DFT results

Zn₂CuTa (Cmmm) was studied in DFT-PBEsol, where its Θ_D (elastic) equals 340.0 K.
Within DFT-r2SCAN, the (110) surface plane of AgPdSr₂ (P4/mmm) (thickness t = 5.3 Å) is found to have a surface energy γ of 0.51 J m⁻².
Within BEEF-vdW, AlScAgLiSe₄ (I4̄) is found to have a hole eff. mass (directional harmonic avg.) of 2.446 m0 and an energy relative to the composition-weighted average of LiAgAl₂Se₄ and LiAgSc₂Se₄ in their I4̄ forms of 1.930 meV/atom.
The (010) surface of Sc2Te3 (C2/m) (12.2 Å film) was studied in DFT-HSE06, where its surface energy γ equals 0.32 J m⁻².
Within DFT-PBEsol, a neutral vacant Ti site (site 3 of 4) in Ti₃Se₅ (P1̄) (Ti-rich environment, 32 atoms per supercell) is found to have an E_form of 3.70 eV.
Within DFT-HSE06, the (100) surface of BeAg2SnS4 (I-4) (5.6 Å film) is found to have a mean nearest-neighbour distance of 2.203 angstrom, a separation of the film's two opposite outermost atomic planes of 5.429 angstrom and a smallest interatomic separation of 1.997 angstrom.
A substitutional Au impurity at the Ag site (site 2 of 3) in Cu₃Ag₅ (P4/mmm) (substitution level 1/20) was studied in DFT-PBEsol, where its ΔE_sub equals -0.29 eV.
CdHg4S2Se3 (Imm2) was studied in PET-OMat-S+D3(BJ) (machine-learned potential), where its bulk modulus K equals 51 GPa.
The (001) surface plane of BiAuO₂ (P2₁/m) (thickness t = 11.8 Å) was studied in HISS, where its computed minimum direct energy gap equals 3.142 eV.
Within DFT-r2SCAN, Pb₂SeTe (Pmmn) is found to have a lattice parameter a of 4.416 angstrom, a unit-cell parameter b of 7.722 angstrom and a unit-cell edge length c of 7.646 angstrom.
Within RS-DDH, a substitutional Cu impurity at the Mg site (site 2 of 2) in HgCd₂Mg₂S₅ (P1) (substitution level 1/6) is found to have a net spin magnetization integrated over the cell of 1 μ_B.
The (010) surface plane of Ga₄ZrSc (Imm2) (thickness t = 13.1 Å) was studied in rev-vdW-DF2 (remark: doubtful: it includes the strain energy of another functional's geometry), where its surface energy γ equals 1.69 J m⁻².
A neutral vacant Pt site (next to 6 Se) in Pt₂Sn₂S₃Se₅ (P3m1) (supercell of 48 atoms) was studied in r²SCAN+rVV10, where its average outward displacement of the defect's nearest neighbors equals -0.172 angstrom and its maximum atomic displacement in the host lattice equals 0.335 angstrom.
Heusler-type Mn₃Si was studied in r²SCAN-L, where its total magnetic moment per atom equals 0.74 Bohr magnetons per atom.
Within SOGGA, a substitutional As impurity at the Si site (site 3 of 3) in InPt₃La₂Si₄ (C222) (substitution level 1/12) is found to have a density of electronic states g(E) within roughly 0.4 eV on either side of the Fermi level of 0.295 states/eV per atom.
Within DFT-HSE06, Ca₂Sr₅ (C2/m) is found to have a computed band gap of 0.00 eV.
The (100) surface plane of Ni₈Mo (I4/mmm) (thickness t = 14.9 Å) was studied in AM05 (remark: doubtful: the cells may be in different spin or electronic states, so their differences needn't come from the stated change), where its density of electronic states g(E) within roughly 0.2 eV on either side of the Fermi level equals 1.551 states/eV per atom.
The (100) surface of NaAuSe2 (P21/c) (13.6 Å film) was studied in DFT-HSE06, where its electron affinity (EA) equals 4.13 eV.
Within DFT-r2SCAN, the (110) surface plane of AlCr (Imma) (thickness t = 6.1 Å) (remark: doubtful: it includes the strain energy of another functional's geometry) is found to have a surface energy γ of 1.80 J m⁻².
The (112̄0) surface plane of MoZnN₂ (P6₃/mmc) (thickness t = 7.2 Å) was studied in HISS, where its electron affinity (EA) equals 3.35 eV.
Al₂CuNi₃Hf₂ (P3m1) was studied in PET-OMat-S (machine-learned potential) (remark: without LO-TO splitting), where its ω_max(Γ) equals 344 cm⁻¹.
A neutral H interstitial in Sn3GeSi10 (Cm) (42-atom cell, from the pure elements) was studied in DFT-HSE06 (remark: doubtful: it includes the strain energy of another functional's geometry), where its E_form equals 0.96 eV.
Within MACE-MPA-0 (machine-learned potential), Ir₂As₂TeSe (P2₁) is found to have a V/N of 19.2 A^3/atom.
Within DFT-r2SCAN, a neutral vacant Ca site in CaSrTe₄ (P4/nbm) (24-atom host supercell, chemical potentials taken from the elemental phases) is found to have an E_form of 4.41 eV.
A neutral Ba vacancy in BaSr2Zn (C2/m) (32-atom cell) was studied in DFT-PBEsol, where its density of electronic states g(E) within roughly 0.4 eV on either side of the Fermi level equals 1.040 states/eV per atom.
Within DFT-PBEsol, the (0001) surface plane of Mo₆Nb (R3̄m) (thickness t = 6.4 Å) is found to have a surface energy γ of 3.57 J m⁻².
Within SCAN+rVV10, the (001) surface of YIrO4 (P21/c) (10.8 Å film) is found to have a workfunction of 4.85 eV.
A neutral Cs interstitial in Cs₂SeCl₆ (Fm3̄m) (supercell of 36 atoms) was studied in DFT-HSE06 (remark: doubtful), where its computed largest eigenvalue gap in the neighborhood of the Fermi level equals 1.419 eV.
Ag₂Au₅Zr (I4/mmm) was studied in DFT-PBEsol, where its V/N equals 17.4 A^3/atom.
IrPTe (P2₁/c) was studied in vdW-DF-C09 (remark: doubtful: it includes the strain energy of another functional's geometry), where its heat of formation equals -0.43 eV/atom.
Within PET-MAD-S 1.6 (machine-learned potential), Cu₂AgLa₈ (C2/m) is found to have a V/N of 29.9 A^3/atom.
Within DFT (LDA), a substitutional Al impurity at the Zn site in ZnScMg₂ (P4mm) (substitution level 1/8) (remark: doubtful: it includes the strain energy of another functional's geometry) is found to have a ΔE_sub of 0.09 eV.